Relaxed structures from a DFT study of Si at the coincidence interface of Cu(111) with Al-terminated wurtzite AlN(0001)

They can include metastable forms and reference structures, such as a clean host or a free molecule. Learned potentials proposed many of the starting structures, and made any amorphous part.

A periodic cell (Al36Cu90N36Si), relaxed in r2SCAN with the first 31 atoms held:
163
Lattice="8.849 2.1896 0 -6.3207 6.5687 0 0 0 24.834" pbc="T T T"
Al -0.415 1.695 21.163
Al 2.532 2.424 21.188
Al 5.483 3.158 21.188
Al -2.521 3.887 21.188
Al 0.422 4.62 21.188
Al 3.372 5.347 21.188
Al -4.635 6.074 21.163
Al -1.684 6.802 21.188
Al 1.267 7.54 21.163
N 2.532 8.752 21.696
N -2.098 2.185 21.773
N 0.848 2.913 21.769
N 1.684 5.836 21.773
N 4.638 6.561 21.769
N -3.369 7.286 21.773
N -0.419 8.024 21.769
N 3.796 3.643 21.854
N -1.261 5.103 21.875
Cu 6.308 2.039 23.657
Cu -1.423 2.164 23.677
Cu 3.806 2.225 23.672
Cu 1.15 2.269 23.657
Cu 2.563 4.343 23.672
Cu 5.019 4.361 23.672
Cu 1.365 6.432 23.677
Cu 3.929 6.621 23.657
Cu -3.725 6.712 23.677
Cu 2.532 8.752 23.653
Cu -0.07 4.348 23.751
Cu -2.51 4.449 23.751
Cu -1.202 6.512 23.751
Cu 5.041 1.445 0.901
Cu -0.019 1.453 0.856
Cu 2.501 1.489 0.883
Cu -1.271 3.621 0.938
Cu 3.795 3.642 0.905
Cu 6.308 3.597 0.883
Cu 1.27 3.661 0.9
Cu 0.026 5.833 0.938
Cu 2.578 5.839 0.882
Cu 5.075 5.819 0.901
Cu -5.043 5.851 0.856
Cu -2.538 5.851 0.938
Cu 1.278 8.002 0.855
Cu 1.263 0.715 2.947
Cu 7.588 2.904 2.946
Cu 2.53 7.288 2.947
Cu -2.529 2.898 2.973
Cu 0.007 2.904 2.969
Cu 2.53 2.91 2.97
Cu 5.055 2.905 2.969
Cu -3.795 5.092 2.969
Cu -1.263 5.096 2.988
Cu 1.274 5.098 2.973
Cu 3.797 5.095 2.969
Cu -2.533 7.292 2.974
Cu 0 7.292 2.969
Cu -1.265 2.178 5.024
Cu 1.269 2.171 5.02
Cu 3.793 2.173 5.031
Cu 6.32 2.181 5.02
Cu -2.531 4.364 5.042
Cu 0 4.362 5.042
Cu 2.526 4.363 5.031
Cu 5.055 4.366 5.031
Cu -3.791 6.552 5.025
Cu -1.264 6.555 5.042
Cu 1.26 6.552 5.024
Cu 3.785 6.551 5.02
Cu 2.527 8.743 5.007
Cu 0 1.442 7.071
Cu 2.53 1.434 7.094
Cu 5.056 1.444 7.093
Cu -1.27 3.631 7.114
Cu 1.265 3.621 7.093
Cu 3.79 3.628 7.082
Cu 6.319 3.634 7.093
Cu -5.058 5.814 7.071
Cu -2.526 5.818 7.115
Cu -0.004 5.813 7.113
Cu 2.521 5.816 7.093
Cu 5.047 5.818 7.093
Cu 1.257 8.008 7.07
Cu 1.27 0.7 9.125
Cu 0.007 2.916 9.149
Cu 2.541 2.895 9.148
Cu 5.046 2.91 9.147
Cu 7.584 2.908 9.123
Cu 3.779 5.073 9.146
Cu -0.028 7.274 9.148
Cu 2.514 7.27 9.124
Cu -2.542 2.9 9.167
Cu -3.784 5.066 9.15
Cu -1.267 5.085 9.223
Cu 1.262 5.074 9.165
Cu -2.523 7.281 9.168
Si 2.526 8.734 11.074
Cu 1.273 2.138 11.2
Cu -1.247 2.176 11.209
Cu 6.337 2.189 11.195
Cu -3.794 6.521 11.213
Cu 3.757 6.549 11.2
Cu 1.243 6.554 11.207
Cu 3.806 2.161 11.28
Cu -2.541 4.344 11.333
Cu 2.514 4.342 11.28
Cu 0.009 4.351 11.33
Cu 5.05 4.372 11.276
Cu -1.269 6.559 11.331
Al 2.972 0.74 13.593
Al 0.836 2.921 13.591
Al 3.795 3.642 13.572
Al -4.197 4.377 13.591
Al 6.721 4.38 13.593
Al -1.26 5.101 13.599
Al 1.695 5.806 13.593
Al -0.421 8.007 13.591
Al 2.531 8.751 13.657
N -0.432 1.702 14.241
N 2.526 2.432 14.246
N 5.478 3.147 14.244
N 3.383 5.347 14.246
N -4.62 6.083 14.242
N 1.268 7.519 14.241
N -2.525 3.89 14.257
N 0.421 4.612 14.258
N -1.678 6.801 14.258
Al 2.532 2.427 16.148
Al 5.479 3.155 16.147
Al 3.376 5.344 16.148
Al -0.423 1.702 16.152
Al -2.527 3.888 16.156
Al 0.423 4.612 16.157
Al -4.624 6.077 16.152
Al -1.679 6.805 16.156
Al 1.265 7.527 16.152
N 2.531 8.751 16.749
N 0.847 2.911 16.767
N 3.796 3.642 16.763
N 6.74 4.374 16.766
N -1.261 5.102 16.77
N 1.69 5.826 16.766
N 4.637 6.561 16.767
N -3.363 7.295 16.766
N -0.418 8.023 16.766
Al 0.849 2.913 18.669
Al 3.796 3.643 18.66
Al 6.743 4.375 18.667
Al -1.261 5.102 18.665
Al 1.687 5.829 18.667
Al 4.638 6.56 18.668
Al -3.364 7.293 18.667
Al -0.42 8.024 18.668
Al 2.532 8.752 18.658
N -0.419 1.7 19.258
N 2.538 2.429 19.284
N 5.476 3.16 19.284
N -2.522 3.891 19.286
N 0.419 4.616 19.286
N 3.374 5.339 19.284
N -4.628 6.075 19.258
N -1.679 6.801 19.286
N 1.265 7.533 19.258

A periodic cell (Al36Cu90N36Si), relaxed in r2SCAN with the first 31 atoms held:
163
Lattice="8.849 2.1896 0 -6.3207 6.5687 0 0 0 24.834" pbc="T T T"
Al -0.415 1.695 21.163
Al 2.532 2.424 21.188
Al 5.483 3.158 21.188
Al -2.521 3.887 21.188
Al 0.422 4.62 21.188
Al 3.372 5.347 21.188
Al -4.635 6.074 21.163
Al -1.684 6.802 21.188
Al 1.267 7.54 21.163
N 2.532 8.752 21.696
N -2.098 2.185 21.773
N 0.848 2.913 21.769
N 1.684 5.836 21.773
N 4.638 6.561 21.769
N -3.369 7.286 21.773
N -0.419 8.024 21.769
N 3.796 3.643 21.854
N -1.261 5.103 21.875
Cu 6.308 2.039 23.657
Cu -1.423 2.164 23.677
Cu 3.806 2.225 23.672
Cu 1.15 2.269 23.657
Cu 2.563 4.343 23.672
Cu 5.019 4.361 23.672
Cu 1.365 6.432 23.677
Cu 3.929 6.621 23.657
Cu -3.725 6.712 23.677
Cu 2.532 8.752 23.653
Cu -0.07 4.348 23.751
Cu -2.51 4.449 23.751
Cu -1.202 6.512 23.751
Cu -0.033 1.472 0.854
Cu 2.487 1.507 0.88
Cu 5.03 1.462 0.902
Cu -1.287 3.64 0.938
Cu 6.295 3.617 0.882
Cu 1.257 3.682 0.899
Cu 3.782 3.661 0.905
Cu 5.061 5.839 0.901
Cu -5.055 5.869 0.855
Cu -2.554 5.871 0.936
Cu 0.015 5.853 0.938
Cu 2.565 5.859 0.883
Cu 1.264 8.022 0.857
Cu 1.235 0.755 2.946
Cu 7.561 2.942 2.947
Cu 2.504 7.325 2.946
Cu -2.558 2.936 2.972
Cu -0.019 2.943 2.965
Cu 2.504 2.946 2.965
Cu 5.031 2.943 2.966
Cu -3.823 5.13 2.968
Cu -1.289 5.135 2.982
Cu 1.25 5.136 2.975
Cu 3.77 5.134 2.968
Cu -2.56 7.329 2.974
Cu -0.025 7.328 2.972
Cu -1.304 2.234 5.016
Cu 1.23 2.228 5.016
Cu 3.758 2.23 5.027
Cu 6.282 2.233 5.024
Cu 8.807 2.228 5.007
Cu -2.569 4.42 5.034
Cu -0.039 4.42 5.038
Cu 2.491 4.414 5.026
Cu 5.012 4.42 5.03
Cu -3.832 6.607 5.022
Cu -1.304 6.609 5.043
Cu 1.222 6.605 5.029
Cu 3.745 6.608 5.022
Cu -0.056 1.515 7.059
Cu 2.486 1.512 7.078
Cu 5.007 1.515 7.099
Cu -1.319 3.705 7.106
Cu 1.214 3.7 7.087
Cu 3.736 3.699 7.095
Cu 6.261 3.712 7.076
Cu -5.112 5.891 7.078
Cu -2.581 5.888 7.109
Cu -0.056 5.887 7.118
Cu 2.471 5.88 7.088
Cu 4.996 5.896 7.087
Cu 1.206 8.077 7.078
Cu 1.204 0.798 9.101
Cu -0.056 2.991 9.143
Cu 7.496 2.992 9.1
Cu 3.727 5.172 9.148
Cu 2.456 7.358 9.12
Cu -2.611 2.999 9.15
Cu 2.473 2.987 9.155
Cu 4.985 2.998 9.151
Cu -3.865 5.175 9.16
Cu -1.33 5.171 9.209
Cu 1.203 5.184 9.173
Cu -2.569 7.356 9.161
Cu -0.071 7.369 9.175
Cu -0.085 0.102 11.128
Si 1.191 2.26 11.103
Cu -1.343 2.284 11.178
Cu 6.25 2.289 11.219
Cu -3.895 6.668 11.217
Cu 1.189 6.67 11.249
Cu 3.692 6.658 11.214
Cu 3.714 2.255 11.279
Cu 2.462 4.447 11.279
Cu -2.619 4.473 11.309
Cu -0.059 4.457 11.303
Cu 4.984 4.469 11.28
Cu -1.343 6.651 11.345
Al 0.86 2.884 13.641
Al 3.824 3.624 13.58
Al 6.738 4.345 13.587
Al -4.187 4.354 13.585
Al -1.249 5.078 13.592
Al 1.716 5.789 13.59
Al -3.323 7.279 13.609
Al -0.395 7.983 13.595
Al 2.543 8.712 13.62
N -0.414 1.667 14.239
N 2.556 2.409 14.249
N -2.51 3.862 14.25
N 0.438 4.587 14.248
N -4.606 6.063 14.241
N 5.499 3.12 14.252
N 3.4 5.324 14.251
N -1.654 6.776 14.263
N 1.286 7.492 14.252
Al -0.412 1.678 16.151
Al 2.551 2.411 16.153
Al 5.494 3.137 16.151
Al -2.516 3.87 16.151
Al 0.436 4.597 16.154
Al 3.389 5.328 16.151
Al -4.615 6.061 16.152
Al -1.664 6.787 16.16
Al 1.279 7.51 16.157
N 0.86 2.893 16.759
N 3.81 3.627 16.767
N 6.753 4.358 16.766
N -1.249 5.083 16.768
N 1.701 5.808 16.768
N 4.65 6.546 16.766
N -3.351 7.278 16.766
N -0.406 8.006 16.771
N 2.543 8.734 16.755
Al 0.855 2.904 18.666
Al 3.803 3.635 18.663
Al 6.75 4.367 18.667
Al -1.254 5.092 18.664
Al 1.694 5.819 18.669
Al 4.645 6.551 18.669
Al -3.357 7.283 18.668
Al -0.413 8.015 18.671
Al 2.538 8.743 18.662
N -0.413 1.692 19.258
N 2.544 2.421 19.283
N 5.482 3.153 19.285
N -2.516 3.883 19.286
N 0.425 4.606 19.285
N 3.38 5.331 19.285
N -4.622 6.067 19.259
N -1.673 6.792 19.286
N 1.271 7.524 19.26

A periodic cell (Al36Cu90N36Si), relaxed in r2SCAN with the first 31 atoms held:
163
Lattice="8.849 2.1896 0 -6.3207 6.5687 0 0 0 24.834" pbc="T T T"
Al -0.415 1.695 21.163
Al 2.532 2.424 21.188
Al 5.483 3.158 21.188
Al -2.521 3.887 21.188
Al 0.422 4.62 21.188
Al 3.372 5.347 21.188
Al -4.635 6.074 21.163
Al -1.684 6.802 21.188
Al 1.267 7.54 21.163
N 2.532 8.752 21.696
N -2.098 2.185 21.773
N 0.848 2.913 21.769
N 1.684 5.836 21.773
N 4.638 6.561 21.769
N -3.369 7.286 21.773
N -0.419 8.024 21.769
N 3.796 3.643 21.854
N -1.261 5.103 21.875
Cu 6.308 2.039 23.657
Cu -1.423 2.164 23.677
Cu 3.806 2.225 23.672
Cu 1.15 2.269 23.657
Cu 2.563 4.343 23.672
Cu 5.019 4.361 23.672
Cu 1.365 6.432 23.677
Cu 3.929 6.621 23.657
Cu -3.725 6.712 23.677
Cu 2.532 8.752 23.653
Cu -0.07 4.348 23.751
Cu -2.51 4.449 23.751
Cu -1.202 6.512 23.751
Cu -0.008 1.429 0.855
Cu 5.05 1.422 0.902
Cu 2.511 1.466 0.884
Cu -1.262 3.595 0.936
Cu 1.28 3.638 0.9
Cu 3.806 3.619 0.905
Cu 6.32 3.576 0.883
Cu -5.033 5.829 0.856
Cu -2.529 5.831 0.939
Cu 0.036 5.81 0.935
Cu 2.588 5.817 0.879
Cu 5.088 5.796 0.901
Cu 1.288 7.979 0.855
Cu 1.284 0.671 2.949
Cu 7.609 2.859 2.948
Cu 2.552 7.242 2.946
Cu -2.509 2.852 2.978
Cu 0.026 2.857 2.966
Cu 2.55 2.864 2.968
Cu 5.076 2.862 2.966
Cu -3.774 5.047 2.968
Cu -1.244 5.05 2.982
Cu 1.294 5.054 2.969
Cu 3.816 5.051 2.965
Cu -2.514 7.248 2.979
Cu 0.021 7.247 2.964
Cu -1.235 2.109 5.029
Cu 1.297 2.104 5.021
Cu 3.825 2.111 5.032
Cu 6.348 2.114 5.019
Cu -2.499 4.298 5.043
Cu 0.029 4.293 5.032
Cu 2.555 4.292 5.023
Cu 5.079 4.301 5.031
Cu -3.763 6.484 5.027
Cu -1.235 6.489 5.033
Cu 1.291 6.486 5.015
Cu 3.82 6.485 5.02
Cu 2.56 8.676 5.007
Cu 2.573 1.349 7.083
Cu 0.04 1.351 7.075
Cu 5.097 1.352 7.096
Cu -1.228 3.542 7.118
Cu 1.301 3.535 7.095
Cu 3.824 3.539 7.09
Cu 6.348 3.549 7.088
Cu -5.019 5.724 7.081
Cu -2.487 5.733 7.11
Cu 0.034 5.723 7.091
Cu 2.561 5.719 7.069
Cu 5.092 5.73 7.104
Cu 1.298 7.922 7.062
Cu 1.323 0.594 9.122
Cu 2.58 2.778 9.149
Cu 7.63 2.811 9.107
Cu 3.84 4.955 9.143
Cu 2.567 7.149 9.104
Cu 0.041 7.165 9.134
Cu -2.486 2.79 9.188
Cu 0.055 2.786 9.162
Cu 5.099 2.791 9.153
Cu -3.747 4.973 9.159
Cu -1.238 4.971 9.199
Cu 1.302 4.961 9.155
Cu -2.477 7.177 9.171
Si 1.322 6.408 11.097
Cu 2.586 8.584 11.132
Cu -1.194 2.027 11.239
Cu 1.319 2.002 11.233
Cu 6.411 2.037 11.194
Cu -3.725 6.404 11.229
Cu 3.834 6.409 11.19
Cu 3.863 2.04 11.29
Cu -2.487 4.226 11.345
Cu 0.043 4.222 11.305
Cu 2.564 4.206 11.255
Cu 5.113 4.223 11.284
Cu -1.172 6.436 11.301
Al -0.015 0.047 13.616
Al 2.946 0.772 13.585
Al 5.874 1.49 13.611
Al 0.824 2.943 13.587
Al 3.778 3.672 13.571
Al -4.209 4.419 13.59
Al 6.709 4.409 13.596
Al -1.277 5.127 13.597
Al 1.681 5.863 13.642
N 2.512 2.464 14.25
N 0.411 4.646 14.246
N 3.37 5.383 14.239
N -4.643 6.119 14.242
N 1.25 7.574 14.245
N -0.447 1.742 14.254
N 5.456 3.191 14.257
N -2.54 3.92 14.257
N -1.695 6.832 14.251
Al 2.521 2.45 16.15
Al 3.368 5.37 16.147
Al -0.433 1.725 16.158
Al 5.466 3.183 16.155
Al -2.537 3.911 16.156
Al 0.413 4.635 16.152
Al -4.639 6.102 16.151
Al -1.691 6.828 16.153
Al 1.255 7.563 16.154
N -0.006 0.019 16.757
N 2.947 0.748 16.766
N 5.89 1.479 16.766
N -2.119 2.208 16.771
N 0.838 2.936 16.768
N 3.782 3.668 16.766
N -4.221 4.396 16.765
N -1.27 5.125 16.766
N 1.679 5.853 16.757
Al -0.002 0.007 18.663
Al 2.951 0.736 18.667
Al 5.894 1.468 18.669
Al -2.111 2.199 18.671
Al 0.843 2.927 18.669
Al 3.789 3.656 18.662
Al -4.217 4.384 18.668
Al -1.266 5.115 18.663
Al 1.682 5.843 18.664
N -0.424 1.713 19.26
N 2.533 2.441 19.284
N 5.47 3.172 19.285
N -2.527 3.904 19.286
N 0.415 4.629 19.285
N 3.367 5.352 19.283
N -4.633 6.087 19.259
N -1.685 6.812 19.285
N 1.259 7.545 19.257

A periodic cell (Al36Cu90N36Si), relaxed in r2SCAN with the first 31 atoms held:
163
Lattice="8.849 2.1896 0 -6.3207 6.5687 0 0 0 24.834" pbc="T T T"
Al -0.415 1.695 21.163
Al 2.532 2.424 21.188
Al 5.483 3.158 21.188
Al -2.521 3.887 21.188
Al 0.422 4.62 21.188
Al 3.372 5.347 21.188
Al -4.635 6.074 21.163
Al -1.684 6.802 21.188
Al 1.267 7.54 21.163
N 2.532 8.752 21.696
N -2.098 2.185 21.773
N 0.848 2.913 21.769
N 1.684 5.836 21.773
N 4.638 6.561 21.769
N -3.369 7.286 21.773
N -0.419 8.024 21.769
N 3.796 3.643 21.854
N -1.261 5.103 21.875
Cu 6.308 2.039 23.657
Cu -1.423 2.164 23.677
Cu 3.806 2.225 23.672
Cu 1.15 2.269 23.657
Cu 2.563 4.343 23.672
Cu 5.019 4.361 23.672
Cu 1.365 6.432 23.677
Cu 3.929 6.621 23.657
Cu -3.725 6.712 23.677
Cu 2.532 8.752 23.653
Cu -0.07 4.348 23.751
Cu -2.51 4.449 23.751
Cu -1.202 6.512 23.751
Cu -0.019 1.46 0.855
Cu 2.5 1.496 0.88
Cu 5.041 1.451 0.899
Cu -1.273 3.628 0.936
Cu 3.796 3.649 0.902
Cu 6.309 3.605 0.883
Cu 1.269 3.67 0.9
Cu 0.027 5.84 0.936
Cu 2.578 5.849 0.883
Cu 5.076 5.826 0.899
Cu -5.044 5.859 0.855
Cu -2.539 5.859 0.935
Cu 1.28 8.009 0.857
Cu 1.262 0.732 2.947
Cu 7.589 2.92 2.947
Cu -2.529 2.913 2.974
Cu 0.005 2.92 2.966
Cu 2.53 2.925 2.963
Cu 5.057 2.921 2.962
Cu -3.796 5.107 2.964
Cu -1.263 5.11 2.983
Cu 1.274 5.114 2.974
Cu 3.797 5.11 2.963
Cu -2.533 7.307 2.971
Cu 0.001 7.306 2.965
Cu 2.531 7.303 2.953
Cu 0.001 0.008 5.013
Cu -1.265 2.198 5.024
Cu 1.268 2.196 5.015
Cu 3.796 2.198 5.02
Cu 6.322 2.2 5.015
Cu -2.532 4.386 5.036
Cu 0 4.383 5.04
Cu 2.527 4.383 5.025
Cu 5.053 4.388 5.024
Cu -3.792 6.573 5.019
Cu -1.264 6.574 5.034
Cu 1.259 6.574 5.027
Cu 3.788 6.57 5.021
Cu -0.001 1.475 7.072
Cu 2.533 1.467 7.069
Cu 5.061 1.47 7.078
Cu -1.273 3.662 7.107
Cu 1.267 3.652 7.098
Cu 3.791 3.659 7.078
Cu 6.311 3.664 7.081
Cu -5.057 5.841 7.073
Cu -2.526 5.847 7.106
Cu -0.007 5.839 7.11
Cu 2.519 5.838 7.083
Cu 5.052 5.846 7.096
Cu 1.259 8.038 7.072
Cu 1.258 0.736 9.101
Cu -0.005 2.94 9.15
Cu 2.539 2.926 9.141
Cu 5.05 2.942 9.139
Cu 7.573 2.942 9.111
Cu 3.782 5.129 9.143
Cu -2.516 7.315 9.144
Cu 0.005 7.301 9.144
Cu 2.517 7.301 9.112
Cu -2.543 2.937 9.167
Cu -3.792 5.123 9.159
Cu -1.271 5.122 9.216
Cu 1.264 5.104 9.173
Cu -0.011 0.019 11.123
Si 3.802 2.211 11.145
Cu -1.258 2.202 11.207
Cu 1.262 2.197 11.189
Cu 6.317 2.205 11.204
Cu -3.796 6.611 11.219
Cu 1.261 6.585 11.221
Cu 3.775 6.602 11.204
Cu -2.546 4.399 11.32
Cu 0.003 4.391 11.324
Cu 2.532 4.376 11.293
Cu 5.054 4.402 11.286
Cu -1.27 6.607 11.329
Al 0.823 2.911 13.589
Al 3.794 3.636 13.615
Al -4.199 4.366 13.59
Al 6.725 4.365 13.587
Al -1.262 5.095 13.593
Al 1.701 5.799 13.59
Al -3.366 7.293 13.635
Al -0.397 7.992 13.607
Al 2.534 8.739 13.61
N -0.432 1.686 14.243
N 2.518 2.426 14.248
N 5.479 3.132 14.242
N -2.523 3.879 14.253
N 0.42 4.608 14.256
N 3.385 5.339 14.257
N -4.627 6.067 14.254
N -1.68 6.798 14.252
N 1.283 7.508 14.251
Al 5.482 3.147 16.149
Al -0.424 1.691 16.151
Al 2.526 2.423 16.153
Al -2.527 3.881 16.154
Al 0.423 4.608 16.155
Al 3.376 5.34 16.157
Al -4.631 6.068 16.16
Al -1.679 6.799 16.157
Al 1.272 7.522 16.157
N 0.844 2.906 16.768
N 3.796 3.634 16.762
N 6.74 4.367 16.765
N -1.262 5.096 16.768
N 1.689 5.819 16.771
N 4.639 6.554 16.771
N -3.365 7.289 16.763
N -0.416 8.015 16.765
N 2.531 8.746 16.76
Al 0.847 2.911 18.669
Al 3.796 3.639 18.661
Al 6.743 4.372 18.667
Al -1.261 5.099 18.665
Al 1.687 5.825 18.671
Al 4.639 6.556 18.672
Al -3.365 7.289 18.668
Al -0.42 8.02 18.668
Al 2.531 8.749 18.664
N -0.42 1.698 19.26
N 2.537 2.426 19.283
N 5.476 3.157 19.283
N -2.522 3.888 19.287
N 0.418 4.613 19.287
N 3.374 5.335 19.284
N -4.628 6.072 19.259
N -1.68 6.798 19.285
N 1.264 7.529 19.26

A periodic cell (Al36Cu90N36Si), relaxed in r2SCAN with the first 31 atoms held:
163
Lattice="8.849 2.1896 0 -6.3207 6.5687 0 0 0 24.834" pbc="T T T"
Al -0.415 1.695 21.163
Al 2.532 2.424 21.188
Al 5.483 3.158 21.188
Al -2.521 3.887 21.188
Al 0.422 4.62 21.188
Al 3.372 5.347 21.188
Al -4.635 6.074 21.163
Al -1.684 6.802 21.188
Al 1.267 7.54 21.163
N 2.532 8.752 21.696
N -2.098 2.185 21.773
N 0.848 2.913 21.769
N 1.684 5.836 21.773
N 4.638 6.561 21.769
N -3.369 7.286 21.773
N -0.419 8.024 21.769
N 3.796 3.643 21.854
N -1.261 5.103 21.875
Cu 6.308 2.039 23.657
Cu -1.423 2.164 23.677
Cu 3.806 2.225 23.672
Cu 1.15 2.269 23.657
Cu 2.563 4.343 23.672
Cu 5.019 4.361 23.672
Cu 1.365 6.432 23.677
Cu 3.929 6.621 23.657
Cu -3.725 6.712 23.677
Cu 2.532 8.752 23.653
Cu -0.07 4.348 23.751
Cu -2.51 4.449 23.751
Cu -1.202 6.512 23.751
Cu -0.039 1.446 0.853
Cu 5.021 1.438 0.9
Cu 2.48 1.482 0.882
Cu -1.291 3.614 0.933
Cu 3.777 3.635 0.906
Cu 6.289 3.591 0.88
Cu 1.251 3.656 0.899
Cu -5.063 5.845 0.855
Cu -2.561 5.848 0.936
Cu 0.008 5.827 0.936
Cu 2.559 5.833 0.883
Cu 5.057 5.815 0.899
Cu 1.26 7.995 0.854
Cu 1.223 0.705 2.947
Cu 7.549 2.89 2.945
Cu 2.493 7.276 2.947
Cu -2.568 2.886 2.967
Cu -0.032 2.892 2.962
Cu 2.492 2.897 2.966
Cu 5.019 2.895 2.969
Cu -3.836 5.083 2.966
Cu -1.302 5.085 2.977
Cu 1.237 5.087 2.97
Cu 3.759 5.086 2.966
Cu -2.573 7.282 2.974
Cu -0.038 7.28 2.965
Cu -1.322 2.156 5.013
Cu 1.211 2.152 5.016
Cu 3.737 2.159 5.031
Cu 6.262 2.158 5.024
Cu -0.057 4.345 5.025
Cu 2.473 4.343 5.022
Cu -2.59 4.35 5.028
Cu 4.997 4.351 5.027
Cu -3.85 6.537 5.025
Cu -1.324 6.537 5.033
Cu 1.206 6.534 5.017
Cu 3.73 6.537 5.025
Cu 2.47 8.723 5.011
Cu -0.078 1.418 7.067
Cu 2.458 1.416 7.09
Cu 4.975 1.417 7.098
Cu -1.349 3.608 7.079
Cu 1.191 3.6 7.077
Cu 3.715 3.61 7.087
Cu 6.238 3.613 7.079
Cu -5.133 5.796 7.083
Cu -2.606 5.797 7.109
Cu -0.08 5.793 7.087
Cu 2.445 5.786 7.082
Cu 4.972 5.802 7.096
Cu 1.183 7.979 7.071
Cu 1.176 0.686 9.125
Cu -2.65 2.876 9.149
Cu -0.097 2.871 9.12
Cu 2.455 2.862 9.146
Cu 4.957 2.881 9.146
Cu 7.487 2.875 9.101
Cu 1.164 5.045 9.146
Cu 2.428 7.234 9.116
Cu -0.102 7.258 9.146
Cu -3.891 5.057 9.172
Cu -1.362 5.057 9.175
Cu 3.68 5.053 9.155
Cu -2.616 7.245 9.185
Si -0.118 4.303 11.149
Cu 2.409 8.696 11.123
Cu -1.382 2.135 11.176
Cu 1.135 2.131 11.211
Cu 6.225 2.144 11.186
Cu -3.914 6.512 11.244
Cu 1.141 6.495 11.222
Cu 3.66 6.519 11.227
Cu 3.687 2.132 11.285
Cu -2.632 4.324 11.323
Cu 2.384 4.314 11.306
Cu 4.936 4.337 11.269
Cu -1.361 6.516 11.336
Al 2.992 0.744 13.59
Al 0.877 2.925 13.633
Al 3.815 3.649 13.575
Al -4.177 4.39 13.587
Al 6.739 4.37 13.592
Al -1.233 5.105 13.642
Al 1.741 5.835 13.61
Al -6.284 6.574 13.604
Al -0.389 8.01 13.591
N -0.406 1.711 14.237
N 5.497 3.146 14.245
N -4.597 6.092 14.246
N 1.3 7.54 14.247
N 2.56 2.435 14.262
N -2.499 3.889 14.251
N 0.458 4.628 14.259
N 3.418 5.354 14.258
N -1.654 6.807 14.26
Al 5.496 3.157 16.148
Al -0.405 1.703 16.151
Al 2.555 2.431 16.16
Al -2.51 3.89 16.156
Al 0.448 4.621 16.161
Al 3.398 5.351 16.156
Al -4.609 6.083 16.153
Al -1.662 6.811 16.162
Al 1.287 7.539 16.154
N -2.092 2.187 16.763
N 0.865 2.917 16.765
N 3.815 3.648 16.77
N -4.191 4.379 16.769
N -1.242 5.104 16.765
N 1.711 5.835 16.768
N -6.299 6.569 16.756
N -3.345 7.298 16.771
N -0.4 8.027 16.768
Al -2.096 2.188 18.667
Al 0.858 2.916 18.669
Al 3.807 3.646 18.665
Al -4.2 4.374 18.671
Al -1.251 5.104 18.664
Al 1.698 5.833 18.67
Al -6.307 6.566 18.662
Al -3.354 7.294 18.671
Al -0.41 8.026 18.67
N -0.41 1.704 19.259
N 2.547 2.432 19.284
N 5.486 3.163 19.285
N -2.512 3.893 19.285
N 0.429 4.619 19.285
N 3.383 5.342 19.285
N -4.619 6.077 19.26
N -1.67 6.802 19.286
N 1.274 7.536 19.259
